Computed values

Within DFT (r2SCAN), the (100) surface plane of Ba2Ca2SbBiS [I4mm] (thickness t = 5.2 Å) is found to have a surface formation energy of 0.49 J/m2.
Within hybrid DFT (HSE06), the (110) surface plane of Sc5MnCu4 [P4/mmm] (thickness t = 9.0 Å) is found to have a computed band gap Eg of 0.00 eV.
Within hybrid DFT (HSE06), RuNi8 [I4/mmm] is found to have a total magnetic moment per atom of 0.99 μB/atom.
The point defect Mg(Hg) in CdHgTe2 [P3m1] (1-in-9 replacement) was studied in DFT (r2SCAN), where its lattice constant a equals 4.632 Å, its lattice parameter c equals 7.600 Å, its mean distance between the dopant and its 4 nearest neighbours equals 2.805 Å and its atomic volume change ΔΩ/Ω0 equals -0.274 %.
Within PET-MAD-S 1.6 (machine-learned potential), the point defect Ti(Al)^0 (site 1 of 3) in TiCu2Al3 [Pm] (24-atom cell, μi = μi(pure element)) is found to have an E_form of 0.23 eV.
Within DFT (LDA), MgAl2Se4 [R-3m] is found to have a formation energy from the elements of -0.95 eV per atom.
The (10-11) surface plane of Mg6PtAg2 [P-3m1] (thickness t = 11.0 Å) was studied in SevenNet-l3i5 (machine-learned potential), where its surface formation energy equals 0.57 J/m2.
Within r2SCAN+SOC, the (101) surface plane of HfPt2 [I4/mmm] (thickness t = 12.7 Å) is found to have a work function φ of 4.81 eV.
InGaSe3 [Cc] was studied in MGGAC, where its hole effective mass mh* harmonically averaged over directions equals 0.526 m₀.
The (100) surface plane of BaCaZnP2 [Cmc2_1] (thickness t = 6.3 Å) was studied in hybrid DFT (HSE06), where its computed band gap Eg equals 1.28 eV.
Within DFT (r2SCAN), In2Al2AsSb3 [P3m1] is found to have an atomic volume of 30.6 Å³/atom.
Within N12, the point defect Pd(Al) in aluminum nitride [F-43m] (1-in-27 replacement) is found to have a ΔE_sub of 6.91 eV.
Within MACE-MPA-0 (machine-learned potential), Ta3Mn3Co3AlGa2 [Imm2] is found to have an atomic volume of 13.2 Å³/atom.
Within hybrid DFT (HSE06), the (100) surface plane of HfSeTe [F-43m] (thickness t = 9.7 Å) is found to have a computed direct band gap of 0.452 eV.
The (001) surface plane of CoPt [P4/nmm] (thickness t = 14.4 Å) was studied in DFT-PBEsol, where its average nearest-neighbor distance ⟨dNN⟩ equals 2.520 Å, its slab thickness between the outermost nuclei equals 12.30 Å and its minimum interatomic distance equals 2.448 Å.
Within DD-RSH-CAM, K substituting for Sr in Sr3MoO6 [R-3] (1 in 12) is found to have a computed max. energy gap near EF of 4.531 eV, a computed energy gap between occupied and unoccupied states of 4.531 eV, a M_tot per cell of 1 μB and a highest spin magnetic moment among all atomic sites of 0.643 μB.
Within DFT (r2SCAN), the point defect Ga(Mg) (4-fold site) in Mg3Nb6O11 [P-3m1] (1-in-6 replacement) is found to have a ΔE_sub of 3.09 eV.
The point defect Se(Cl) in Sb4O5Cl2 [P2_1/c] (1-in-8 replacement) was studied in DFT (r2SCAN), where its lattice constant a equals 6.412 Å, its length of lattice vector b equals 5.123 Å, its lattice parameter c equals 13.46 Å, its average distance from the dopant site to its nearest neighbor equals 2.825 Å and its atomic volume change ΔΩ/Ω0 equals -0.492 %.
Within SevenNet-0+D3(BJ) (machine-learned potential), the (010) surface plane of scandium tantalate [Pmn2_1] (thickness t = 12.6 Å) is found to have a surface formation energy of 0.97 J/m2.
Within rev-vdW-DF2, a sheet of In2Ga2SSe3 [Pm] (2 layers) (remark: doubtful) is found to have a valence band maximum below the vacuum level of 5.96 eV.
The (001) surface plane of K2TlVSe4 [I-42m] (thickness t = 7.6 Å) was studied in hybrid DFT (HSE06), where its computed direct band gap equals 2.382 eV.
Sc3RhGaAl2Sn2 [Amm2] was studied in DFT (r2SCAN), where its θD^el equals 395.2 K.
Within DFT-PBEsol, the point defect Cr(Mn) in β-Mn3Al9Si (1-in-6 replacement) (remark: doubtful: the moment doesn't fit the electron count, so bands are partly filled on this k-mesh) is found to have a M_tot per cell of 1.288 μB and a highest spin magnetic moment among all atomic sites of 0.786 μB.
Within DFT-PBEsol, the point defect In(Pt)^0 (site 2 of 3) in La2Pt4InSi3 [P-4m2] (30-atom cell, μi = μi(pure element)) is found to have an E_form of 1.63 eV.
The (11-20) surface plane of Cd2Hg2STe3 [R3m] (thickness t = 6.7 Å) was studied in hybrid DFT (HSE06), where its computed direct band gap equals 1.704 eV.
Pb3CdSeTe3 [Amm2] was studied in r2SCAN+rVV10, where its atomic volume equals 31.5 Å³/atom.
Within rev-vdW-DF2, Nb3TeSe [Fmm2] is found to have an atomic volume of 21.0 Å³/atom.
Ta2Pd4Au3 [C2/m] was studied in MACE-MPA-0 (machine-learned potential), where its lowest optical phonon frequency at Γ (imaginary shown as negative) equals 71.69 cm⁻¹.
The point defect Cd(Fe) in FePt2Ni [P4/mmm] (1-in-8 replacement) was studied in DFT (r2SCAN), where its ΔE_sub equals 0.34 eV.
Within PET-OMat-S (machine-learned potential), YRuZn2 [I4/mmm] is found to have a modulus of rigidity (Hill average) of 32.06 GPa, a VRH Young's modulus of 87.27 GPa, an elastic constant C11 of 141.1 GPa, an elastic constant C12 of 108.3 GPa, an elastic constant C13 of 78.83 GPa and an elastic constant C33 of 133.7 GPa.
The (11-20) surface plane of RbIrTe2 [R-3m] (thickness t = 8.2 Å) was studied in TASK, where its valence band maximum below the vacuum level equals 3.06 eV.
The (001) surface plane of V8Mo4Cr [C2/m] (thickness t = 9.1 Å) was studied in r2SCAN+rVV10, where its work function φ equals 3.94 eV.